aqueous cleavage of the Ge-O bond of Ge(OH)3-OSiH3 (a cluster model of SiGe's oxide) by H2O2 (keeping its O-O bond), 3 additional explicit water molecules, 1 M etchant, associative pathway, not the lowest path found | ωB97M-V/SMD//B3LYP-D4 (remark: this method missed its lab check) | Gibbs energy barrier at 25 °C (largest rise from the reactants or any minimum reached first): 73.1 kJ/mol
the aqueous cleavage of the Si-Sn bond of SiH2(OH)-SnH3 (a cluster model of SiGeSn) by HF2⁻, 3 further explicit waters, etchant at 1 mol/L, direct path with no adduct | ωB97M-V/C-PCM//B3LYP-D4 (remark: this method missed its lab check) | Gibbs energy barrier at 25 °C (largest rise from the reactants or any minimum reached first): 59.9 kJ/mol | log10 of the Eyring rate per bond in s⁻¹ (25 °C, 1 mol/L of etchant): 2.3
HF2⁻ attack on cluster-modeled low-k organosilicate (SiF3-CH3) in water with Si-C bond rupture, with 4 extra explicit water molecules and 1 M etchant, via an associative route | ωB97M-V/SMD//B3LYP-D4 (remark: this method missed its lab check) | Gibbs energy barrier at 25 °C (largest rise from the reactants or any minimum reached first): 107.6 kJ/mol | log10 of the Eyring rate per bond in s⁻¹ (25 °C, 1 mol/L of etchant): -6.1 | log10 of the second-order Eyring rate constant per bond in L mol⁻¹ s⁻¹ (25 °C, dilute limit): -6.1
aqueous-phase HOCl oxidation of the Si(SiH3)2(OH)-SiH3 cluster model of Si at its Si-Si bond, explicit solvation by 3 extra H2O, etchant conc. 1 M, nonconcerted oxidation, alternate mechanism to the lowest found | r2SCAN-D4/SMD//B3LYP-D4 (remark: this method missed its lab check) | Gibbs energy barrier at 25 °C (largest rise from the reactants or any minimum reached first): 68.9 kJ/mol
the aqueous cleavage of the In-O bond of InF2(H2O)-OIn(OH)2(H2O) (a cluster model of In2O3) by HF with H3O⁺, 3 further explicit waters, etchant at 1 mol/L, its parts already together, a path on which the metal first binds the new group | r2SCAN-D4/SMD//B3LYP-D4 (remark: this method missed its lab check; rough, as its top isn't a saddle; the metal has fewer neighbors than in many solids, so may react far more easily than its film; the metal may hold too few waters; ωB97M-V's barriers on metals are below measured ones; forms with a further bridge, which can be much lower, were left out) | Gibbs energy barrier at 25 °C (largest rise from the reactants or any minimum reached first): 61.7 kJ/mol | log10 of the Eyring rate per bond in s⁻¹ (25 °C, 1 mol/L of preassociated etchant): 2.0
cleavage of the Si–N bond of the silicon nitride cluster model Si(NH2)2F-NH2 by HF in aqueous solution, 3 additional explicit water molecules, 1 M etchant, associative pathway, not the lowest path found | r2SCAN-D4/SMD//B3LYP-D4 (remark: this method missed its lab check; ωB97M-V's Si-N barriers are far below those from measured etch rates) | Gibbs energy barrier at 25 °C (largest rise from the reactants or any minimum reached first): 45.7 kJ/mol
hydrolytic cleavage of the silicon–oxygen bond of the SiO2 model compound SiF3-OSiH3 facilitated by aqueous NH3, 3 additional explicit water molecules, 1 M etchant, associative pathway, not the lowest path found | ωB97M-V/SMD//B3LYP-D4 (remark: this method missed its lab check) | Gibbs energy barrier at 25 °C (largest rise from the reactants or any minimum reached first): 59.7 kJ/mol
splitting of the Si–O linkage of Si(NHSiH3)2(OH)-OSiH3 (a molecular model of silicon oxynitride) by a molecule of H3PO4 in aqueous media, with 3 extra explicit water molecules and 1 M etchant, via an associative route | r2SCAN-D4/SMD//B3LYP-D4 (remark: this method missed its lab check) | Gibbs energy barrier at 25 °C (largest rise from the reactants or any minimum reached first): 57.8 kJ/mol | log10 of the Eyring rate per bond in s⁻¹ (25 °C, 1 mol/L of etchant): 2.7
aqueous cleavage of the Si-O bond of Si(CH3)3-OSi(OH)3 (a cluster model of a silylated oxide or low-k film) by water (helped by NH4⁺), 3 extra explicit H2O, [etchant] = 1 M, direct route, no adduct | ωB97M-V/C-PCM//B3LYP-D4 (remark: this method missed its lab check) | Gibbs energy barrier at 25 °C (largest rise from the reactants or any minimum reached first): 137.2 kJ/mol | log10 of the Eyring rate per bond in s⁻¹ (25 °C, 1 mol/L of etchant): -11.2
aqueous cleavage of the P-O bond of PO(OH)2-OPO(OH)2 (a cluster model of phosphosilicate glass) by F⁻, with 3 extra explicit water molecules and 1 M etchant, via an associative route | ωB97M-V/SMD//B3LYP-D4 (remark: this method missed its lab check) | Gibbs energy barrier at 25 °C (largest rise from the reactants or any minimum reached first): 77.1 kJ/mol | log10 of the Eyring rate per bond in s⁻¹ (25 °C, 1 mol/L of etchant): -0.7 | log10 of the second-order Eyring rate constant per bond in L mol⁻¹ s⁻¹ (25 °C, dilute limit): 7.3
the aqueous oxidation of the Si-Ge bond of SiH(GeH3)(OH)-GeH3 (a cluster model of SiGe) by H2O2, 3 further explicit waters, etchant at 1 mol/L, multistep oxidation | ωB97M-V/SMD//B3LYP-D4 (remark: this method missed its lab check; ωB97M-V's barriers for Ge and SiGe are far above those from measured etch rates) | Gibbs energy barrier at 25 °C (largest rise from the reactants or any minimum reached first): 91.5 kJ/mol | log10 of the Eyring rate per bond in s⁻¹ (25 °C, 1 mol/L of etchant): -3.2 | log10 of the second-order Eyring rate constant per bond in L mol⁻¹ s⁻¹ (25 °C, dilute limit): -3.2
splitting of Si(OH)3-OSi(OH)3 (SiO2 model cluster) at the Si–O bond by H2O2 (its O–O bond remaining unbroken) under aqueous conditions, with 3 extra explicit water molecules and 1 M etchant, via an associative route | PBE0-D3(BJ)/SMD//B3LYP-D4 (remark: this method missed its lab check) | Gibbs energy barrier at 25 °C (largest rise from the reactants or any minimum reached first): 76.8 kJ/mol | log10 of the Eyring rate per bond in s⁻¹ (25 °C, 1 mol/L of etchant): -0.7
aqueous cleavage of the Si-O bond of Si(OH)F2-OSiH3 (a cluster model of SiO2) by water (helped by NH4⁺), with 3 extra explicit water molecules and 1 M etchant, via an associative route | r2SCAN-D4/SMD//B3LYP-D4 (remark: this method missed its lab check) | Gibbs energy barrier at 25 °C (largest rise from the reactants or any minimum reached first): 44.4 kJ/mol | log10 of the Eyring rate per bond in s⁻¹ (25 °C, 1 mol/L of etchant): 5.0
the aqueous cleavage of the Ga-O bond of Ga(OH)2(H2O)-OIn(OH)2(H2O) (a cluster model of an oxide of In, Ga, Zn or Sn, such as IGZO or ITO) by HCl, 3 further explicit waters, etchant at 1 mol/L, its parts already together, a path on which the metal first binds the new group | PBE0-D3(BJ)/SMD//B3LYP-D4 (remark: this method missed its lab check; rough, as its top isn't a saddle; the metal has fewer neighbors than in many solids, so may react far more easily than its film; the metal may hold too few waters; ωB97M-V's barriers on metals are below measured ones; forms with a further bridge, which can be much lower, were left out) | Gibbs energy barrier at 25 °C (largest rise from the reactants or any minimum reached first): 32.6 kJ/mol | log10 of the Eyring rate per bond in s⁻¹ (25 °C, 1 mol/L of preassociated etchant): 7.1
aqueous cleavage of the Si-O bond of Si(OSi(OH)3)2(OH)-OSi(OH)3 (a cluster model of SiO2) by F⁻, with 3 extra explicit water molecules and 1 M etchant, via an associative route | PBE0-D3(BJ)/SMD//B3LYP-D4 (remark: this method missed its lab check) | Gibbs energy barrier at 25 °C (largest rise from the reactants or any minimum reached first): 66.9 kJ/mol | log10 of the Eyring rate per bond in s⁻¹ (25 °C, 1 mol/L of etchant): 1.1
hydrolysis of the Si-H bond of Si(GeH3)F2-H (SiGe cluster model) in water, extra explicit H2O: 3, medium: pure water, path: associative, not the lowest found | PBE0-D3(BJ)/SMD//B3LYP-D4 (remark: this method missed its lab check; rough, as a constrained structure stands in for a saddle) | Gibbs energy barrier at 25 °C (largest rise from the reactants or any minimum reached first): 61.3 kJ/mol